Compound, Symmetry, System, Functional, Remark, Result, experiment
Pt2Si (diplatinum silicide), "I4/mmm, no. 139", "(001) face, outer planes as cut: Si/Pt2/Si/Pt2 at depths of 0.0/1.5/3.0/4.5 Å, axes: 4.0 × 4.0 × 6.0 Å", RPBE//rev-vdW-DF2, not checked against measurements, E_vac − EF 4.80 eV, Pt2Si (I4/mmm): work function = 5.6 eV (approximate mid-value of reported values)
two-atom system of uncharged N and Si in free space, -, "most stable electronic state found, E = 0 for the dissociated atoms", scalar-relativistic LDA, not checked against measurements, interaction energy at a separation of 0.9 Å 36.00 eV; interaction energy at a separation of 1 Å 18.34 eV; interaction energy at a separation of 1.1 Å 7.192 eV; interaction energy at a separation of 1.2 Å 0.519 eV; interaction energy at a separation of 1.3 Å -3.237 eV; interaction energy at a separation of 1.4 Å -5.142 eV, -